crystal; system; functional; remark; bond dissociation energy at 0 K [eV]
the gas-phase dissociation C4F10 → C2F5 + C2F5; parent molecule: decafluorobutane; PBE0-D3(BJ)//ωB97X-D3(BJ); not checked against measurements; 3.42
gas-phase dissociation InMe2(OtBu) → InMe(OtBu) + CH3; -; PBE0-D3(BJ)//ωB97X-D3(BJ); not checked against measurements; 2.51
removal of one bromine atom from an isolated FeBr2(CO) molecule to leave FeBr(CO); -; ωB97M-V//ωB97X-D3(BJ); not checked against measurements; 3.02
removal of one chlorine atom from an isolated LaCl3(NH3) molecule to leave LaCl2(NH3); -; r2SCAN-D4//ωB97X-D3(BJ); not checked against measurements; 5.49
removal of one hydrogen atom from an isolated BHFCl molecule to leave BFCl; -; PBE0-D3(BJ)//ωB97X-D3(BJ); not checked against measurements; 4.34
reaction CF3SO3H(g) → SO2(OH)(g) + CF3(g); parent molecule: trifluoromethanesulfonic acid; ωB97M-V//ωB97X-D3(BJ); not checked against measurements; 2.94
gas-phase dissociation Ni(MeCp)(OH) → Ni(MeCp) + OH; -; B2GP-PLYP-D3(BJ)//ωB97X-D3(BJ); not checked against measurements; 3.58
removal of one iodine atom from an isolated GeBrI3 molecule to leave GeBrI2; -; ωB97M-V//ωB97X-D3(BJ); not checked against measurements; 2.23
the gas-phase dissociation Zr(OMe)3(SMe) → Zr(OMe)2(SMe) + OCH3; -; r2SCAN-D4//ωB97X-D3(BJ); not checked against measurements; 4.69
gas-phase dissociation HfCl3(NMe2) → HfCl3 + NMe2; -; r2SCAN-D4//ωB97X-D3(BJ); not checked against measurements; 4.02
the gas-phase dissociation Mo(NMe2) → Mo + NMe2; -; B2GP-PLYP-D3(BJ)//ωB97X-D3(BJ); not checked against measurements; 2.33
gas-phase dissociation NiF(dmamp) → Ni(dmamp) + F; dmamp: 1-dimethylamino-2-methyl-2-propoxo; PBE0-D3(BJ)//ωB97X-D3(BJ); not checked against measurements; 5.28
the gas-phase dissociation ReO3(OMe) → ReO3 + OCH3; -; r2SCAN-D4//ωB97X-D3(BJ); not checked against measurements; 4.23
reaction BCl(OH2)(g) → BCl(g) + H2O(g); -; B2GP-PLYP-D3(BJ)//ωB97X-D3(BJ); not checked against measurements; 0.11
reaction WF5(NH2)(g) → WF5(g) + NH2(g); -; PBE0-D3(BJ)//ωB97X-D3(BJ); not checked against measurements; 3.32
the gas-phase dissociation Ge(SMe)4 → Ge(SMe)3 + SMe; -; ωB97M-V//ωB97X-D3(BJ); not checked against measurements; 3.10
gas-phase dissociation ZrCl3(NEtMe) → ZrCl2(NEtMe) + Cl; -; r2SCAN-D4//ωB97X-D3(BJ); not checked against measurements; 5.04
reaction SiH3(NH2)(g) → SiH3(g) + NH2(g); -; B2GP-PLYP-D3(BJ)//ωB97X-D3(BJ); not checked against measurements; 4.31
the gas-phase dissociation NbO(NH2)2 → NbO(NH2) + NH2; -; r2SCAN-D4//ωB97X-D3(BJ); not checked against measurements; 4.40
the gas-phase dissociation HfCp(OMe)3 → HfCp(OMe)2 + OCH3; -; r2SCAN-D4//ωB97X-D3(BJ); not checked against measurements; 4.65
gas-phase dissociation S(OH)(OEt) → S(OH) + OEt; -; ωB97M-V//ωB97X-D3(BJ); "not checked against measurements; a structure keeps a stray imaginary mode"; 2.72
gas-phase dissociation AlH(OMe) → AlH + OCH3; -; ωB97M-V//ωB97X-D3(BJ); not checked against measurements; 3.23
the gas-phase dissociation SiCl(NCO) → SiCl + NCO; -; B2GP-PLYP-D3(BJ)//ωB97X-D3(BJ); not checked against measurements; 4.81
gas-phase dissociation ZnMeI → ZnI + CH3; -; PBE0-D3(BJ)//ωB97X-D3(BJ); not checked against measurements; 2.95